First-principles data

When a sheet of GaAlTe2 is calculated with PBE+D3(BJ) (remark: doubtful), the valence band maximum below the vacuum level is 5.43 eV. We ran rev-vdW-DF2 on a sheet of Sn2Ge2SeTe3 (+1.6% biaxial strain in its plane) (remark: doubtful) and found that its valence band maximum below the vacuum level is 4.29 eV. We ran r2SCAN+rVV10 on a sheet of Bi3SbTe6 and found that its valence band maximum below the vacuum level is 5.41 eV. When a sheet of GeSb2SeTe3 (+0.5% biaxial strain in its plane) is calculated with HSE06@PBE (remark: doubtful), the valence band maximum below the vacuum level is 4.80 eV. When a sheet of ScTeCl (+1.2% uniaxial strain in its plane, at right angles to a shortest lattice vector) is calculated with r2SCAN meta-GGA, the valence band maximum below the vacuum level is 7.27 eV. We ran HSE06 hybrid DFT on a sheet of GaTeCl and found that its valence band maximum below the vacuum level is 7.17 eV. We ran DFT (PBEsol) on a sheet of GaSbSeTe2 (on the lattice of InSbSeTe2) (remark: doubtful) and found that its valence band maximum below the vacuum level is 4.92 eV. When a sheet of SnBiSbTe4 is calculated with DFT (PBEsol), the valence band maximum below the vacuum level is 4.96 eV. We ran HSE06 hybrid DFT on a sheet of SnCdSSe (-0.8% biaxial strain in its plane) (remark: doubtful) and found that its valence band maximum below the vacuum level is 4.23 eV. We ran DFT (PBEsol) on a sheet of Cu2WS4 (+1% uniaxial strain in its plane, at right angles to a shortest lattice vector) and found that its valence band maximum below the vacuum level is 5.70 eV. We ran DFT-LDA on a sheet of MoSe2 (+1.5% biaxial strain in its plane) and found that its valence band maximum below the vacuum level is 5.70 eV. We ran DFT (PBEsol) on a sheet of MnTiCl6 (-1.2% biaxial strain in its plane) and found that its valence band maximum below the vacuum level is 6.13 eV.